First-principles data

ordered Hg0.4Zn0.6Se0.6Te0.4 (Cm) by DFT-r2SCAN -> average electron effective mass 0.05 m_e
Mn3Sn (P63/mmc), at 2 GPa by MACE-MPA-0 (machine-learned potential) -> average volume per atom 13.6 Å3/atom
LaCe2Sn3Bi6 (C2/m), +1% uniaxial strain along [010] by HISS -> mean density of states in a window of roughly ±0.4 eV centred on EF 0.699 states/eV per atom
V3Mo4 (I4/mmm) by DFT-PBEsol -> average volume per atom 14.2 Å3/atom
Y2CoCu (P4/mmm) by r2SCAN+SOC (remark: not the ground state) -> mean density of states in a window of roughly ±0.2 eV centred on EF 0.621 states/eV per atom, maximum atom-resolved spin moment 1.480 μB, maximum absolute site-resolved orbital moment m_orb 0.054 μB
LaRuMnSi2 (I-4m2) by DFT-HSE06 -> mean density of states in a window of roughly ±0.2 eV centred on EF 0.248 states/eV per atom, DOS spin polarization near EF 21.26 %, maximum atom-resolved spin moment 3.591 μB
VAu4 (C2/m), -2.4% biaxial strain in the (001) plane by PBEsol+DMFT -> max. long-lived d moment (PM state) 2.564 μB, largest instantaneous d-shell moment m_inst 2.960 μB
Al7P6Sb (Cm), at 1 GPa by TASK -> hole effective mass mh* harmonically averaged over directions 0.363 m_e
Ca2In3Cu2 (C2/m), on the lattice of Ca2Mg3Cu2 by AM05 -> mean density of states in a window of roughly ±0.2 eV centred on EF 0.492 states/eV per atom
ordered Mg0.25Cd0.75Po (P-43m) by DFT-r2SCAN -> average volume per atom 38.1 Å3/atom
BrI (Cmcm), -3% biaxial strain in the (001) plane by HSE06+D3 -> average electron effective mass 0.78 m_e
CaIn2Te4 (I422), -1.5% biaxial strain in the (001) plane by DFT-HSE06 -> average electron effective mass 0.23 m_e
In5P2Bi2Sb (C2), -1.5% biaxial strain in the (001) plane by SG4 -> theoretical band gap Eg 0.00 eV
Al2Te2S3 (C2/m) by r2SCAN+rVV10 (remark: doubtful) -> average electron effective mass 0.60 m_e
NaIn3 (Pm-3m) by DFT-PBEsol -> enthalpy of formation -0.10 eV per atom
BaLaPd2P2 (P-3m1), -1.2% biaxial strain in the (0001) plane by DFT-r2SCAN -> average volume per atom 22.4 Å3/atom